Computed values

At the PBE0-D3(BJ)/SMD//B3LYP-D4 level, the aqueous Ge(OH)₃-OSiH₃ + H₃PO₄ reaction (Ge–O cleavage, SiGe oxide cluster model) (4 further explicit waters, etchant at 1 mol/L, associative path) (remark: this method missed its lab check) shows a G(reactant complex) − G(separated reactants) at 25 °C of 16.9 kJ/mol, a G_rel of the 1st TS (forming Ge–O bond, 25 °C, zero at separated reactants) of 35.0 kJ/mol, a Gibbs free energy of the first intermediate (adduct) relative to the separated reactants at 25 °C of 19.6 kJ/mol, a free energy of the hydrogen-transfer transition state TS2 with respect to the isolated reactants at 25 °C of 35.1 kJ/mol, a ΔG(IM2) relative to isolated reactants (adduct, T = 25 °C) of 45.6 kJ/mol and a Gibbs energy ΔG of the Ge–O bond-breaking transition state TS3 at 25 °C referenced to infinitely separated reactants of 44.2 kJ/mol. According to DD-PBE0 on HSE06 geometries, Rh at the Ge position in tetragonal GeO₂ (charge 0, spin 1/2, about D2h symmetry, nucleus: Ge with 6 O at 1.86 to 1.91 Å, 3.45 Å from the atom with the most spin, mean of 4 alike) has an e²qQ/h of ⁷³Ge of 17.6 MHz and an integrated spin magnetization in the atom's Voronoi volume of -0.001 electrons. According to DD-PBE0 on HSE06 geometries, a Ge–Ge defect pair (Ge_{Al}–Ge_{Al}) in α-Al₂O₃ [R3̄c] (charge +1, spin 1/2, about C3 symmetry, nucleus: O with 3 Al at 1.85 to 2.00 Å and 1 Ge at 1.89 Å, 1.89 Å from the atom with the most spin, mean of 3 alike) (remark: this charge is never the stable one) has a ¹⁷O isotropic hyperfine coupling constant of -128 MHz, a uniaxial hyperfine constant b of the oxygen-17 nucleus (A∥ = a + 2b) of -19.1 MHz and an integrated spin magnetization in the atom's Voronoi volume of 0.110 electrons. According to r²SCAN, Al₂Pt [Fm3̄m] (fluorite-type structure, under a constant hydrostatic tension of 2 GPa, in tension along [100], other stresses relaxed, stress and strain counted from the hydrostatic state) (remark: past the first instability in r2SCAN) has a true stress σ at a tensile strain of 10% of 8.12 GPa, a true stress σ at a tensile strain of 12.5% of 9.84 GPa, a true stress σ at a tensile strain of 15% of 11.9 GPa, a true stress σ at a tensile strain of 17.5% of 13.8 GPa, a true stress σ at a tensile strain of 20% of 16.0 GPa and a true stress σ at a tensile strain of 22.5% of 18.3 GPa. At the optB88-vdW//rev-vdW-DF2 level, RuCl(CO)₂ adsorbed on the Al/Ru-terminated RuAl(110) surface (remark: the same calculation in rev-vdW-DF2 missed its lab check) shows a ΔE_form, energy zero set by solid Ru and CH₄, H₂O, HCl and H₂ gases of 1.12 eV. At the HSE level, Ba at the Hf position in ordered Hf₀.₅Zr₀.₅O₂ [P1̄] (an ordered alloy) (remark: the host's gap may be too narrow) shows a transition level ε(0/-2) measured from the VBM of 1.57 eV and a transition level ε(0/-2) measured down from the CBM of 3.88 eV. According to RPBE, diffusion of the N vacancy along the Σ5 (310)[001] symmetric tilt grain boundary in rock-salt ZrN (remark: not checked against measurements) has an E_segr vs the same defect in bulk ZrN (<0 = bound) of -0.32 eV. According to transition-state theory with Eckart tunneling on ωB97M-V//ωB97X-D3(BJ), the gas-phase ligand exchange Ru(Me-amd)2(CO)2 + BCl3 → Ru(Me-amd)Cl(CO)2 + BCl2N(C(CH3)(NCH3))(CH3) (Me-amd: N,N'-dimethylacetamidinate) (remark: not checked against measurements; overstated, as the saddle lies below the reactants) has a log10(k∞/cm³ molecule⁻¹ s⁻¹) at 100 °C of -11.9, a log10(k∞/cm³ molecule⁻¹ s⁻¹) at 200 °C of -12.8, a log10(k∞/cm³ molecule⁻¹ s⁻¹) at 300 °C of -13.3 and a log10(k∞/cm³ molecule⁻¹ s⁻¹) at 400 °C of -13.6. At the PBEsol ΔSCF on r2SCAN geometries level, a W atom (bonded to 1 H at 1.85 Å and 10 W at 2.70 to 3.24 Å; bonded to the added H; 3.1 Å into the electrode from the electrode's outer plane that the polarization points towards) at interstitial H (3.0 Å into the electrode from the electrode's outer plane that the polarization points towards) in a stack of W(001)/orthorhombic Hf₀.₅Zr₀.₅O₂/W(001) stack (remark: atoms' shifts narrowly missed their lab check; one small model of the interface) shows a W 4f7/2 XPS peak position in binding energy (EF = 0, calibrated to one measured peak) of 31.11 eV, a W 4f CLS vs. the average BE in the defect-free electrode interior of 0.07 eV, an initial-state term of the W 4f XPS chemical shift, measured from the mean peak position within the electrode of the model without the defect of 0.10 eV and a W 4f BE shift due to core-hole screening, relative to the mean line inside the electrode with the defect absent of -0.03 eV. At the LAK on r2SCAN geometries level, an In atom (bonded to 5 O; 3.68 Å from the defect) at interstitial H (charge +1; as a hydroxyl; nearest metals In at 2.6 Å, Zn at 2.6 Å, In at 2.7 Å, In at 2.7 Å and In at 3.0 Å) in a-In-Zn-O (cation ratio In:Zn = 2:1) (remark: such values missed their lab check, which had only other elements; a learned potential made the glass; includes a lasting rearrangement of the glass) shows a ¹¹⁵In quadrupole coupling C_Q (eQV_zz/h) of 186 MHz. According to binary-encounter-Bethe (BEB) theory on G0W0 levels//ωB97X-D3(BJ), gaseous Si(OtBu)3 (name: tris(tert-butoxo)silicon) (remark: not checked against measurements) has a position of the maximum in the electron ionisation cross-section of 76 eV. At the RPBE//rev-vdW-DF2 level, the reaction Ru(cymene)(tmm)* → Ru(cyclo[C(C(CH3)2)CHCHC(CH3)CHCH])(tmm)* + H* on Ru(0001) precovered with 7.5 O per nm² (1.59 nm² cell, cymene: p-cymene, tmm: trimethylenemethane) (remark: the barrier may be too high, as the path starts above the reactants' lowest state) shows an ETS(covered) − ETS(clean), both relative to the gas phase of 1.42 eV.